Computed values

crystal  space group  case  functional  remark  result
tetragonal N5 Ti1 Y4  I4  -  r²SCAN  -  magnetic moment 0.00 μ_B/atom
Zn2GeSiSb4  I-4  -  r²SCAN  -  computed band-gap energy 0.38 eV
rhombohedral B3 Ca3 O9 Sc1  R3̄  -  HSE  -  computed lowest direct bandgap 6.38 eV
monoclinic Al2 Mo3 Si4  C2  -  GGA-PBEsol  -  bulk modulus K 200 GPa
monoclinic Ga1 O6 Sb1 Sr2(111̄) surface  C2/m  -  band alignment (HSE06, as a correction to r²SCAN+rVV10)  from the mean of two faces 2.1 eV apart; about 2.1 eV less on a face of like energy  HSE06 CBO vs. InP at the lowest-energy facet 1.49 eV
tetragonal Dy2 Mg1 Si2(211) surface  P4/mbm  -  r²SCAN  -  vacuum work function 3.59 eV
Ruddlesden–Popper Sr₂FeO₃F  -  -  r²SCAN+U  -  E_form -2.91 eV/atom
SrPd2Ga2  P4/nmm  (101) surface  r²SCAN  -  surface energy per unit area 1.05 J/m²
CuIn3Sb2Te2  Cm  -  HSE  -  computed lowest direct bandgap 0.45 eV; computed fundamental gap including spin–orbit effects 0.23 eV
PtGeTe  P213  -  r²SCAN+rVV10  -  E_form -0.49 eV/atom
Ti4NbNi4P4  I4/m  -  r²SCAN  -  density 6.38 g/cm³; ΔE vs. competing phases -1 meV per atom; E_coh 5.48 eV/atom; DOS at EF 0.74 per eV per atom
monoclinic Bi3 S6 Tb1  P2₁/m  H in an interstitial position  r²SCAN+rVV10, against HSE06's band edges  4f levels left out  distance of the deepest charge transition level from the closer band edge 0.48 eV; donor ionisation energy (EC − ED) 0.48 eV; defect acceptor level above the valence band edge 1.31 eV